DFT results

LAK on r2SCAN geometries run on Se-substituted GaAs (F-43m, 3.7% Se occupancy on the As site, 8.1×10²⁰ cm⁻³), periodically repeated neutral dopants, lattice constants fixed at the undoped r2SCAN values, no SOC (remark: not checked against measurements; the sampled k-points may miss some valleys) finished: Fermi level relative to the conduction band minimum of the undoped host at the same electron concentration with a jellium background = 0.617 eV
optB88-vdW//rev-vdW-DF2 run on BN adsorbed on the Mo (321) facet (remark: the same calculation in rev-vdW-DF2 missed its lab check) finished: formation energy taking BH3(g), NH3(g) and H2(g) as reference states = -2.73 eV
CCSD(T)//ωB97X-D3(BJ) run on the gas-phase dissociative ionization e⁻ + RhCl(CO) → Rh(CO) + Cl⁺ + 2 e⁻ (remark: not checked against measurements; a ground state's spin is unsure) finished: thermochemical onset at 0 K = 16.18 eV
HSE06 run on oxygen vacancy near the interface between nitrided SiO2 and the polar faces of 4H-SiC, d = 2.3 Å into a-SiO2 from interface #2, 4H-SiC(000-1) (C face)/SiO2 (nitrided), site CN = 2 (to Si) (remark: one site in one model; a metastable level; this method missed its lab check; includes rebonding) finished: ε_vert(+1 → 0) − E_VBM of 4H-SiC = 3.71 eV, Franck-Condon relaxation energy in charge state 0 after the vertical transition from +1 = 3.07 eV, configuration coordinate displacement ΔQ for the +1/0 transition = 11.0 amu^½ Å
one-shot HSE06 on r2SCAN+rVV10 orbitals and geometries run on unsupported 5-cation-layer Hf0.5Zr0.5O2 (111) slab cleaved from the monoclinic P21/c phase, Hf planes alternating with Zr planes, H2O coverage: 3 per 49 Å² cell on each face (remark: not checked against measurements) finished: energy above the monoclinic bulk (space group P21/c), with H2O referenced to the free molecule at 0 K = 28.5 meV per cation
PBEsol run on Gd-doped layered hexagonal AlN (33.3% of cation sites, layers held flat), epitaxial constraint: wurtzite-phase (0001), biaxial strain -2%, single quasirandom configuration, Al32Gd16N48 (remark: not checked against measurements) finished: energy relative to the wurtzite film = 444.6 meV per formula unit
optB88-vdW//rev-vdW-DF2 run on the reaction BCl2* → BCl* + Cl* on Ir(111) (remark: not checked against measurements) finished: Δ_rE for separately adsorbed species = -0.67 eV
DLPNO-CCSD(T)/CBS//B3LYP-D4 plus ωB97M-V/SMD solvation with no outer waters run on aqueous complexation reaction [CoF2(H2O)4]⁺ + F⁻ = [CoF3(H2O)3]⁰ + H2O (remark: the same calculation in ωB97M-V/SMD missed its lab check; the method's mean absolute error on like measurements is 9.5 log units) finished: log stability constant (log₁₀ K) at 25 °C = 17.1